First-principles data

Crystal & Symmetry & Case & Functional & WF [eV] \\
\hline
Al3 Cu2 & P$\bar{3}$m1 & (01$\bar{1}$2) face & r2SCAN & 4.59 \\
Ge2 La1 Pd1 & Cmcm & (111) face & r2SCAN & 3.56 \\
Hf2 S6 Sc1 & R$\bar{3}$m & (0001) face & r2SCAN & 6.50 \\
tungsten aluminum boride MAB phase & - & (010) face & r2SCAN+rVV10 & 3.49 \\
Pa1 Sb1 & Fm$\bar{3}$m & (100) face & r2SCAN & 3.52 \\
Pt1 Si53 & F$\bar{4}$3m & (110) face & r2SCAN & 4.83 \\
LiY2Ru & Amm2 & (100) surface & r2SCAN+rVV10 & 2.79 \\
Sr2ThC6 & P21/c & (100) surface & r2SCAN+rVV10 & 3.54 \\
antifluorite dirhodium phosphide & - & (331) face & r2SCAN+rVV10 & 4.75 \\
Ca1 Co2 Ge2 & I4/mmm & (001) face, different surface termination, without spin polarization & PBE & 2.16 \\
Y2Ru2Al & Immm & (112) surface & r2SCAN & 3.71 \\
CrB-type vanadium monoboride & - & (010) face & r2SCAN & 3.81 \\